Calculated properties

| formula | symmetry | case | method | theoretical band gap [eV] |
|---|---|---|---|---|
| Co2Fe8Si | No. 12 | - | DFT-LDA | 0.00 |
| CrPPd | - | slab model of the (10-10) surface, roughly 11 angstroms thick | HSE06 hybrid DFT | 0.00 |